Relaxed structures from a DFT study of S substituting for Ni at the coincidence interface of Si-terminated NiSi2(111) with N-terminated TiN(111)

They can include metastable forms and reference structures, such as a clean host or a free molecule. Learned potentials proposed many of the starting structures, and made any amorphous part.

A slab (N48Ni35SSi72Ti36), relaxed in r2SCAN with the first 45 atoms held:
192
Lattice="9.52 3.2978 0 -7.616 6.5957 0 0 0 37.05" pbc="T T F"
Ti 0.306 1.656 12.431
Ti 2.287 3.661 12.417
Ti -0.454 4.377 12.404
Ti -3.348 4.911 12.533
Ti 3.202 8.759 12.548
Ti -2.504 2.222 12.554
Ti 5.094 3.204 12.62
Ti 4.212 5.913 12.556
Ti 1.45 6.527 12.563
Ti -1.447 7.036 12.591
Ti -4.405 7.54 12.559
Ti 0.417 9.352 12.62
N 1.895 2.041 13.598
N -0.888 2.814 13.59
N 1.159 4.834 13.589
N 6.697 3.858 13.659
N -1.688 5.34 13.724
N 0.177 7.631 13.656
N -2.803 8.081 13.655
N 0.099 0.089 13.759
N -3.789 3.319 13.809
N 3.753 4.257 13.755
N -4.71 5.871 13.808
N 3.059 7.093 13.819
Si -4.98 4.329 14.694
Si 1.004 1.163 14.906
Si -1.187 4.036 14.895
Si 2.369 4.491 14.895
Si 6.536 4.207 15.338
Si 0.58 7.601 15.334
Si -3.011 7.752 15.336
Ni -3.132 3.182 15.876
Ni -4.908 6.486 15.88
Ni 2.627 6.594 15.879
Ni 0.74 3.223 16.095
Ni 8.427 3.162 16.114
Ni 4.562 3.312 16.117
Ni -1.251 6.493 16.138
Si -1.142 2.089 16.631
Si 2.664 2.154 16.641
Si 0.696 5.419 16.644
Si -3.08 5.336 16.718
Si 4.481 5.473 16.72
Si -1.163 8.72 16.693
Si 2.723 8.744 16.725
N 1.996 2.124 6.501
N -0.874 2.677 6.5
N -3.728 3.228 6.518
N 6.744 3.774 6.528
N 3.9 4.327 6.516
N 1.041 4.886 6.5
N -1.82 5.434 6.512
N -4.672 5.974 6.518
N 2.944 7.082 6.52
N 0.085 7.636 6.526
N -2.762 8.175 6.526
N 1.986 9.821 6.516
Ti -1.184 1.028 7.33
Ti 3.579 2.681 7.33
Ti 0.72 3.23 7.297
Ti -2.134 3.782 7.318
Ti -4.992 4.329 7.335
Ti 5.485 4.878 7.342
Ti 2.627 5.426 7.322
Ti -0.233 5.98 7.326
Ti -3.09 6.533 7.337
Ti -5.947 7.078 7.322
Ti 1.67 8.173 7.342
Ti -1.183 8.726 7.362
N 0.393 1.575 8.839
N 2.318 3.772 8.839
N -0.547 4.34 8.835
N 5.162 3.218 8.886
N -3.403 4.881 8.879
N -6.265 5.429 8.883
N 7.048 5.429 8.867
N 4.211 5.973 8.883
N 1.366 6.543 8.866
N -1.489 7.083 8.881
N -4.349 7.61 8.865
N 0.394 9.285 8.886
Ti 1.992 2.112 9.978
Ti -0.881 2.685 9.974
Ti 3.898 4.327 10.014
Ti 1.054 4.89 9.973
Ti -1.818 5.434 9.998
Ti -4.673 5.966 10.036
Ti -7.534 6.525 10.014
Ti 5.786 6.53 10.034
Ti 2.951 7.085 10.042
Ti 6.732 3.783 10.066
Ti 0.102 7.641 10.062
Ti -2.766 8.159 10.06
N 0.719 3.228 11.178
N -2.138 3.797 11.239
N 2.64 5.42 11.249
N -5.958 7.066 11.249
N 3.586 2.629 11.268
N -4.992 4.328 11.297
N 8.29 4.347 11.269
N 5.463 4.866 11.302
N -0.192 6.013 11.259
N -3.069 6.52 11.29
N 1.669 8.198 11.301
N -1.183 8.73 11.346
Si -3.104 3.204 18.185
Si -4.939 6.485 18.19
Si 2.655 6.556 18.191
Si 0.741 3.212 18.311
Si 8.41 3.223 18.322
Si 4.517 3.262 18.324
Si -1.182 6.466 18.339
Ni -1.207 2.13 19.038
Ni 2.653 2.069 19.041
Ni 0.78 5.439 19.037
Ni -1.165 8.718 19.018
Ni -3.085 5.37 19.089
Ni 4.527 5.454 19.086
Ni 2.686 8.723 19.09
Si 0.726 1.034 19.81
Si -1.145 4.317 19.801
Si 2.645 4.297 19.799
Si 6.433 4.322 19.811
Si -3.06 7.591 19.805
Si 0.753 7.626 19.796
Si -4.975 4.319 19.857
Si -1.18 2.119 21.375
Si 2.651 2.094 21.375
Si -3.077 5.394 21.396
Si 0.759 5.409 21.365
Si 4.552 5.431 21.392
Si -1.164 8.713 21.365
Si 2.648 8.72 21.395
Ni 0.718 1.034 22.146
Ni -1.138 4.319 22.129
Ni 2.661 4.288 22.125
Ni 6.446 4.31 22.148
Ni -3.051 7.598 22.128
Ni 0.731 7.609 22.116
Ni -4.985 4.322 22.181
Si -3.049 3.217 22.904
Si 4.575 3.201 22.94
Si 8.348 3.215 22.932
Si -4.991 6.542 22.916
Si -1.158 6.489 22.947
Si 2.628 6.5 22.896
Si 0.741 3.216 22.954
Si -1.138 4.241 24.547
Si -4.994 4.338 24.479
Si 2.679 4.293 24.465
Si -3.053 7.604 24.465
Si 0.717 7.58 24.455
Si 0.652 1.075 24.574
Si 6.527 4.34 24.552
Ni 8.348 3.124 25.203
Ni 4.586 3.174 25.243
Ni -3.103 3.258 25.163
Ni 0.817 3.266 25.247
Ni 2.617 6.497 25.181
Ni -4.976 6.559 25.187
Ni -1.173 6.491 25.255
Si 4.545 5.405 25.906
Si -3.088 5.421 26.004
Si 2.661 8.709 25.968
Si 2.654 2.122 26.071
Si 0.739 5.423 26.067
Si -1.147 8.699 26.087
Ni -1.127 2.083 26.517
Si -3.049 3.199 27.452
Si 8.377 3.204 27.535
Si -4.934 6.518 27.514
Si 2.614 6.511 27.541
Si 0.712 3.193 27.587
Si 4.522 3.189 27.604
Si -1.159 6.55 27.611
Ni 4.542 5.431 28.107
Ni 2.694 8.724 28.202
Ni -3.07 5.39 28.289
Ni 2.628 2.081 28.383
Ni 0.739 5.438 28.352
Ni -1.156 8.73 28.39
Si -1.301 2.095 28.873
Si 2.664 4.355 29.129
Si -1.17 4.476 29.118
Si 4.593 7.518 29.098
Si -3.07 7.586 29.061
Si 0.85 7.668 29.17
Si 6.163 4.268 29.327
Si 1.332 0.645 29.66
Si 4.359 5.399 30.529
Si 2.868 8.354 30.601
S -0.276 1.59 30.719

A slab (N48Ni36Si72Ti36), relaxed in r2SCAN with the first 45 atoms held:
192
Lattice="9.52 3.2978 0 -7.616 6.5957 0 0 0 37.05" pbc="T T F"
Ti 0.306 1.656 12.431
Ti 2.287 3.661 12.417
Ti -0.454 4.377 12.404
Ti -3.348 4.911 12.533
Ti 3.202 8.759 12.548
Ti -2.504 2.222 12.554
Ti 5.094 3.204 12.62
Ti 4.212 5.913 12.556
Ti 1.45 6.527 12.563
Ti -1.447 7.036 12.591
Ti -4.405 7.54 12.559
Ti 0.417 9.352 12.62
N 1.895 2.041 13.598
N -0.888 2.814 13.59
N 1.159 4.834 13.589
N 6.697 3.858 13.659
N -1.688 5.34 13.724
N 0.177 7.631 13.656
N -2.803 8.081 13.655
N 0.099 0.089 13.759
N -3.789 3.319 13.809
N 3.753 4.257 13.755
N -4.71 5.871 13.808
N 3.059 7.093 13.819
Si -4.98 4.329 14.694
Si 1.004 1.163 14.906
Si -1.187 4.036 14.895
Si 2.369 4.491 14.895
Si 6.536 4.207 15.338
Si 0.58 7.601 15.334
Si -3.011 7.752 15.336
Ni -3.132 3.182 15.876
Ni -4.908 6.486 15.88
Ni 2.627 6.594 15.879
Ni 0.74 3.223 16.095
Ni 8.427 3.162 16.114
Ni 4.562 3.312 16.117
Ni -1.251 6.493 16.138
Si -1.142 2.089 16.631
Si 2.664 2.154 16.641
Si 0.696 5.419 16.644
Si -3.08 5.336 16.718
Si 4.481 5.473 16.72
Si -1.163 8.72 16.693
Si 2.723 8.744 16.725
N 1.996 2.124 6.501
N -0.874 2.677 6.5
N -3.728 3.228 6.519
N 6.744 3.774 6.528
N 3.9 4.327 6.516
N 1.041 4.886 6.5
N -1.82 5.434 6.512
N -4.672 5.974 6.518
N 2.943 7.082 6.52
N 0.085 7.636 6.527
N -2.762 8.175 6.526
N 1.985 9.821 6.516
Ti -1.184 1.028 7.331
Ti 3.578 2.681 7.33
Ti 0.72 3.23 7.298
Ti -2.134 3.782 7.318
Ti -4.992 4.329 7.335
Ti 5.485 4.878 7.342
Ti 2.626 5.426 7.323
Ti -0.233 5.98 7.326
Ti -3.09 6.533 7.337
Ti -5.947 7.077 7.322
Ti 1.67 8.173 7.343
Ti -1.184 8.726 7.362
N 0.393 1.575 8.839
N 2.318 3.772 8.839
N -0.547 4.34 8.835
N 5.162 3.218 8.886
N -3.403 4.881 8.879
N -6.265 5.429 8.884
N 7.048 5.429 8.867
N 4.211 5.973 8.883
N 1.366 6.543 8.866
N -1.489 7.082 8.881
N -4.349 7.61 8.866
N 0.394 9.285 8.886
Ti 1.992 2.112 9.978
Ti -0.881 2.685 9.974
Ti 3.898 4.327 10.013
Ti 1.054 4.89 9.973
Ti -1.818 5.434 9.998
Ti -4.673 5.966 10.036
Ti -7.534 6.525 10.014
Ti 5.786 6.53 10.034
Ti 2.951 7.086 10.043
Ti 6.732 3.783 10.067
Ti 0.102 7.641 10.062
Ti -2.767 8.159 10.06
N 0.719 3.228 11.178
N -2.138 3.797 11.239
N 2.64 5.419 11.249
N -5.958 7.066 11.249
N 3.586 2.629 11.268
N -4.992 4.328 11.297
N 8.289 4.347 11.269
N 5.462 4.866 11.302
N -0.192 6.013 11.259
N -3.068 6.52 11.29
N 1.669 8.198 11.301
N -1.183 8.73 11.346
Si -3.104 3.207 18.185
Si -4.94 6.485 18.191
Si 2.65 6.557 18.189
Si 0.742 3.209 18.309
Si 8.408 3.223 18.323
Si 4.519 3.267 18.324
Si -1.184 6.466 18.34
Ni -1.207 2.13 19.038
Ni 2.659 2.072 19.037
Ni 0.776 5.434 19.033
Ni -1.167 8.719 19.022
Ni -3.086 5.373 19.095
Ni 4.523 5.463 19.082
Ni 2.683 8.722 19.093
Si 0.732 1.036 19.802
Si -1.148 4.316 19.806
Si 2.646 4.3 19.793
Si 6.426 4.327 19.804
Si -3.061 7.592 19.816
Si 0.751 7.62 19.793
Si -4.976 4.323 19.865
Si -1.181 2.12 21.372
Si 2.662 2.098 21.372
Si -3.077 5.396 21.405
Si 0.755 5.401 21.362
Si 4.548 5.445 21.387
Si -1.168 8.712 21.367
Si 2.648 8.719 21.397
Ni 0.733 1.042 22.134
Ni -1.143 4.311 22.137
Ni 2.665 4.294 22.115
Ni 6.433 4.32 22.134
Ni -3.05 7.601 22.15
Ni 0.726 7.594 22.112
Ni -4.986 4.334 22.195
Si -3.056 3.221 22.918
Si 0.749 3.224 22.944
Si 4.571 3.208 22.949
Si 8.347 3.218 22.858
Si -4.991 6.548 22.945
Si 2.632 6.497 22.899
Si -1.164 6.477 22.958
Si 0.71 7.552 24.445
Si -4.989 4.347 24.498
Si 2.69 4.301 24.462
Si 6.516 4.358 24.536
Si -3.059 7.6 24.49
Si 0.665 1.087 24.553
Si -1.146 4.219 24.566
Ni 8.351 3.116 25.09
Ni -3.123 3.267 25.182
Ni 0.837 3.279 25.232
Ni 2.626 6.491 25.188
Ni -4.981 6.569 25.236
Ni 4.578 3.187 25.257
Ni -1.182 6.468 25.273
Si 2.651 8.698 25.938
Si 4.55 5.412 25.956
Si -1.153 8.681 26.038
Si 2.657 2.126 26.096
Si -3.1 5.408 26.059
Si 0.744 5.428 26.075
Ni -1.142 2.103 26.364
Si 8.364 3.234 27.302
Si -3.008 3.154 27.51
Si 0.714 3.197 27.555
Si 4.512 3.205 27.626
Si -4.969 6.515 27.598
Si -1.178 6.518 27.637
Si 2.622 6.49 27.555
Ni 4.567 5.446 28.167
Ni 2.636 8.691 28.168
Ni -1.188 8.717 28.339
Ni 2.606 2.111 28.411
Ni -3.09 5.355 28.359
Ni 0.734 5.4 28.382
Si -1.144 2.1 28.719
Si -3.081 7.588 29.073
Si -1.167 4.429 29.216
Si 2.702 4.362 29.174
Si 0.799 7.575 29.185
Si 4.506 7.569 29.262
Si 6.19 4.241 29.417
Si 1.01 0.822 29.482
Ni 8.343 3.294 29.48
Si 4.411 5.394 30.595
Si 2.625 8.609 30.64

A slab (N48Ni35SSi72Ti36), relaxed in r2SCAN with the first 45 atoms held:
192
Lattice="9.52 3.2978 0 -7.616 6.5957 0 0 0 37.05" pbc="T T F"
Ti 0.306 1.656 12.431
Ti 2.287 3.661 12.417
Ti -0.454 4.377 12.404
Ti -3.348 4.911 12.533
Ti 3.202 8.759 12.548
Ti -2.504 2.222 12.554
Ti 5.094 3.204 12.62
Ti 4.212 5.913 12.556
Ti 1.45 6.527 12.563
Ti -1.447 7.036 12.591
Ti -4.405 7.54 12.559
Ti 0.417 9.352 12.62
N 1.895 2.041 13.598
N -0.888 2.814 13.59
N 1.159 4.834 13.589
N 6.697 3.858 13.659
N -1.688 5.34 13.724
N 0.177 7.631 13.656
N -2.803 8.081 13.655
N 0.099 0.089 13.759
N -3.789 3.319 13.809
N 3.753 4.257 13.755
N -4.71 5.871 13.808
N 3.059 7.093 13.819
Si -4.98 4.329 14.694
Si 1.004 1.163 14.906
Si -1.187 4.036 14.895
Si 2.369 4.491 14.895
Si 6.536 4.207 15.338
Si 0.58 7.601 15.334
Si -3.011 7.752 15.336
Ni -3.132 3.182 15.876
Ni -4.908 6.486 15.88
Ni 2.627 6.594 15.879
Ni 0.74 3.223 16.095
Ni 8.427 3.162 16.114
Ni 4.562 3.312 16.117
Ni -1.251 6.493 16.138
Si -1.142 2.089 16.631
Si 2.664 2.154 16.641
Si 0.696 5.419 16.644
Si -3.08 5.336 16.718
Si 4.481 5.473 16.72
Si -1.163 8.72 16.693
Si 2.723 8.744 16.725
N 1.996 2.125 6.501
N -0.874 2.678 6.501
N -3.728 3.229 6.519
N 6.744 3.775 6.528
N 3.9 4.328 6.516
N 1.041 4.887 6.5
N -1.82 5.435 6.512
N -4.672 5.974 6.519
N 2.943 7.083 6.521
N 0.085 7.636 6.527
N -2.762 8.176 6.526
N 1.985 9.822 6.516
Ti -1.184 1.029 7.331
Ti 3.578 2.682 7.33
Ti 0.72 3.231 7.298
Ti -2.135 3.783 7.319
Ti -4.992 4.33 7.336
Ti 5.485 4.878 7.343
Ti 2.626 5.427 7.323
Ti -0.233 5.981 7.327
Ti -3.09 6.533 7.338
Ti -5.947 7.078 7.322
Ti 1.67 8.174 7.343
Ti -1.184 8.727 7.362
N 0.393 1.575 8.839
N 2.318 3.772 8.839
N -0.547 4.34 8.835
N 5.162 3.219 8.886
N -3.403 4.881 8.879
N -6.265 5.43 8.884
N 7.048 5.429 8.867
N 4.211 5.973 8.884
N 1.366 6.543 8.867
N -1.489 7.083 8.881
N -4.349 7.61 8.866
N 0.394 9.285 8.886
Ti 1.992 2.112 9.978
Ti -0.881 2.685 9.974
Ti 3.898 4.327 10.014
Ti 1.054 4.89 9.973
Ti -1.818 5.434 9.998
Ti -4.673 5.966 10.036
Ti -7.534 6.525 10.014
Ti 5.786 6.53 10.035
Ti 2.951 7.086 10.043
Ti 6.732 3.783 10.067
Ti 0.102 7.642 10.062
Ti -2.766 8.16 10.06
N 0.719 3.228 11.178
N -2.138 3.797 11.239
N 2.64 5.42 11.249
N -5.958 7.066 11.249
N 3.586 2.629 11.268
N -4.992 4.328 11.297
N 8.289 4.347 11.269
N 5.463 4.866 11.302
N -0.192 6.013 11.259
N -3.068 6.52 11.29
N 1.669 8.198 11.301
N -1.183 8.73 11.346
Si -3.105 3.206 18.184
Si -4.946 6.489 18.191
Si 2.651 6.555 18.192
Si 0.741 3.214 18.31
Si 8.406 3.225 18.321
Si 4.515 3.263 18.325
Si -1.188 6.468 18.338
Ni -1.206 2.134 19.034
Ni 0.773 5.439 19.036
Ni -1.168 8.721 19.023
Ni 2.651 2.076 19.05
Ni -3.094 5.374 19.084
Ni 4.528 5.455 19.083
Ni 2.677 8.723 19.091
Si 0.724 1.034 19.809
Si -1.155 4.32 19.797
Si 2.644 4.306 19.797
Si 6.435 4.326 19.81
Si -3.063 7.592 19.808
Si 0.747 7.624 19.803
Si -4.981 4.32 19.852
Si -1.176 2.125 21.371
Si 2.649 2.105 21.385
Si -3.092 5.399 21.391
Si 0.746 5.409 21.366
Si 4.558 5.436 21.389
Si -1.166 8.715 21.37
Si 2.636 8.718 21.396
Ni 0.718 1.032 22.145
Ni -1.162 4.323 22.121
Ni 2.662 4.313 22.123
Ni 6.46 4.319 22.145
Ni -3.055 7.599 22.132
Ni 0.72 7.599 22.127
Ni 4.523 7.621 22.17
Si -3.068 3.224 22.909
Si 0.732 3.229 22.911
Si 4.579 3.213 22.914
Si 8.35 3.208 22.928
Si -4.995 6.536 22.917
Si 2.625 6.516 22.925
Si -1.173 6.482 22.959
Si 2.681 4.33 24.466
Si -5.021 4.356 24.476
Si -3.062 7.61 24.469
Si 0.693 7.561 24.467
Si 0.635 1.081 24.577
Si -1.175 4.232 24.551
Si 6.555 4.369 24.562
Ni 8.352 3.09 25.196
Ni 4.605 3.206 25.197
Ni -3.16 3.285 25.166
Ni 0.806 3.295 25.171
Ni 2.607 6.539 25.23
Ni -4.984 6.558 25.188
Ni -1.204 6.477 25.278
Si 4.529 5.413 25.944
Si 2.646 2.143 25.969
Si 2.669 8.742 26.039
Si -3.122 5.417 26.06
Si 0.728 5.423 26.061
Si -1.167 8.69 26.056
Ni -1.164 2.106 26.284
Si -3.035 3.175 27.471
Si 0.687 3.196 27.507
Si 4.55 3.216 27.547
Si 8.351 3.19 27.506
Si -4.926 6.549 27.548
Si -1.194 6.517 27.644
Si 2.614 6.548 27.594
Ni 2.649 2.196 28.195
Ni 4.524 5.422 28.155
Ni 2.698 8.784 28.315
Ni -3.087 5.345 28.359
Ni 0.733 5.415 28.355
Ni -1.19 8.72 28.356
Si -1.222 2.044 28.64
Si -3.13 7.586 29.135
Si 0.757 7.638 29.13
Si 2.623 4.279 29.207
Si -1.148 4.399 29.154
Si 4.583 7.484 29.229
Si 6.222 4.23 29.311
S 0.903 0.449 30.147
Si 2.746 1.844 30.559
Si 4.437 5.307 30.562
Si 2.65 8.195 30.649

A slab (N48Ni35SSi72Ti36), relaxed in r2SCAN with the first 45 atoms held:
192
Lattice="9.52 3.2978 0 -7.616 6.5957 0 0 0 37.05" pbc="T T F"
Ti 0.306 1.656 12.431
Ti 2.287 3.661 12.417
Ti -0.454 4.377 12.404
Ti -3.348 4.911 12.533
Ti 3.202 8.759 12.548
Ti -2.504 2.222 12.554
Ti 5.094 3.204 12.62
Ti 4.212 5.913 12.556
Ti 1.45 6.527 12.563
Ti -1.447 7.036 12.591
Ti -4.405 7.54 12.559
Ti 0.417 9.352 12.62
N 1.895 2.041 13.598
N -0.888 2.814 13.59
N 1.159 4.834 13.589
N 6.697 3.858 13.659
N -1.688 5.34 13.724
N 0.177 7.631 13.656
N -2.803 8.081 13.655
N 0.099 0.089 13.759
N -3.789 3.319 13.809
N 3.753 4.257 13.755
N -4.71 5.871 13.808
N 3.059 7.093 13.819
Si -4.98 4.329 14.694
Si 1.004 1.163 14.906
Si -1.187 4.036 14.895
Si 2.369 4.491 14.895
Si 6.536 4.207 15.338
Si 0.58 7.601 15.334
Si -3.011 7.752 15.336
Ni -3.132 3.182 15.876
Ni -4.908 6.486 15.88
Ni 2.627 6.594 15.879
Ni 0.74 3.223 16.095
Ni 8.427 3.162 16.114
Ni 4.562 3.312 16.117
Ni -1.251 6.493 16.138
Si -1.142 2.089 16.631
Si 2.664 2.154 16.641
Si 0.696 5.419 16.644
Si -3.08 5.336 16.718
Si 4.481 5.473 16.72
Si -1.163 8.72 16.693
Si 2.723 8.744 16.725
N 1.996 2.124 6.501
N -0.874 2.677 6.5
N -3.728 3.229 6.519
N 6.744 3.775 6.528
N 3.9 4.328 6.516
N 1.041 4.886 6.5
N -1.82 5.434 6.512
N -4.672 5.974 6.518
N 2.944 7.082 6.52
N 0.085 7.636 6.527
N -2.762 8.175 6.526
N 1.986 9.821 6.516
Ti -1.184 1.029 7.331
Ti 3.579 2.681 7.33
Ti 0.72 3.23 7.298
Ti -2.134 3.782 7.318
Ti -4.992 4.33 7.335
Ti 5.485 4.878 7.343
Ti 2.626 5.426 7.323
Ti -0.233 5.98 7.326
Ti -3.09 6.533 7.337
Ti -5.947 7.078 7.322
Ti 1.67 8.173 7.343
Ti -1.183 8.726 7.362
N 0.393 1.575 8.839
N 2.318 3.772 8.839
N -0.547 4.34 8.835
N 5.161 3.218 8.886
N -3.403 4.881 8.879
N -6.265 5.43 8.884
N 7.048 5.429 8.867
N 4.211 5.973 8.883
N 1.366 6.543 8.866
N -1.489 7.083 8.881
N -4.349 7.61 8.866
N 0.394 9.285 8.886
Ti 1.992 2.111 9.978
Ti -0.881 2.685 9.974
Ti 3.898 4.327 10.013
Ti 1.054 4.89 9.973
Ti -1.817 5.434 9.998
Ti -4.673 5.966 10.036
Ti -7.534 6.525 10.014
Ti 5.786 6.53 10.035
Ti 2.951 7.086 10.043
Ti 6.732 3.783 10.067
Ti 0.102 7.642 10.061
Ti -2.766 8.16 10.06
N 0.719 3.228 11.178
N -2.138 3.798 11.239
N 2.64 5.42 11.249
N -5.958 7.066 11.249
N 3.586 2.629 11.268
N -4.992 4.328 11.297
N 8.289 4.347 11.269
N 5.463 4.866 11.301
N -0.192 6.013 11.259
N -3.068 6.52 11.29
N 1.669 8.198 11.3
N -1.183 8.729 11.346
Si -3.105 3.207 18.186
Si -4.944 6.484 18.188
Si 2.651 6.558 18.19
Si 0.748 3.207 18.309
Si 8.408 3.228 18.324
Si 4.514 3.262 18.324
Si -1.18 6.469 18.336
Ni -1.205 2.138 19.041
Ni 0.779 5.436 19.032
Ni -1.171 8.72 19.023
Ni 2.66 2.06 19.052
Ni -3.083 5.38 19.078
Ni 4.521 5.457 19.082
Ni 2.678 8.723 19.105
Si 0.726 1.037 19.821
Si -4.966 4.324 19.846
Si -1.149 4.325 19.803
Si 2.643 4.292 19.794
Si 6.432 4.328 19.803
Si -3.057 7.587 19.83
Si 0.744 7.621 19.803
Si -1.175 2.129 21.377
Si 2.663 2.074 21.389
Si -3.07 5.403 21.384
Si 0.761 5.404 21.357
Si 4.55 5.431 21.384
Si -1.168 8.716 21.37
Si 2.65 8.719 21.409
Ni -1.143 4.335 22.129
Ni 2.656 4.266 22.115
Ni 6.447 4.324 22.13
Ni 0.714 7.597 22.128
Ni 0.719 1.038 22.172
Ni -4.956 4.326 22.163
Ni -3.036 7.585 22.184
Si 2.647 6.497 22.827
Si -3.04 3.219 22.923
Si 4.585 3.208 22.93
Si 8.337 3.213 22.911
Si -4.992 6.53 22.94
Si 0.724 3.224 22.962
Si -1.16 6.477 23.015
Si 2.67 4.285 24.449
Si -1.168 4.278 24.533
Si -4.96 4.356 24.47
Si 6.523 4.357 24.535
Si -3.044 7.592 24.53
Si 0.718 7.56 24.456
Si 0.639 1.086 24.596
Ni 2.677 6.497 25.063
Ni 8.33 3.117 25.168
Ni 4.602 3.204 25.22
Ni -3.084 3.265 25.19
Ni -4.987 6.558 25.228
Ni 0.76 3.302 25.271
Ni -1.168 6.477 25.4
Si 4.55 5.432 25.91
Si 2.65 8.657 25.93
Si 2.65 2.148 25.974
Si 0.817 5.467 26.006
Si -3.133 5.402 26.106
Si -1.176 8.689 26.126
Ni -1.199 2.028 26.592
Si 8.325 3.169 27.415
Si -3.062 3.199 27.524
Si 2.508 6.385 27.467
Si 0.545 3.097 27.593
Si 4.519 3.163 27.562
Si -5.195 6.603 27.632
Si -1.373 6.482 27.762
Ni 4.514 5.426 28.102
Ni 2.529 2.263 28.222
Ni 2.537 8.499 28.154
Ni -3.368 5.398 28.364
Ni -1.282 8.667 28.494
Ni 0.428 0.993 28.809
S -0.131 4.951 28.936
Si 2.706 4.349 29.029
Si -1.547 2.002 29.064
Si 4.361 7.495 29.221
Si -3.309 7.598 29.218
Si 5.944 4.157 29.448
Si 0.765 8.897 29.646
Si -2.079 4.2 29.795
Si -6.568 5.883 30.441
Si 2.25 1.563 30.465
Si 4.221 5.387 30.586
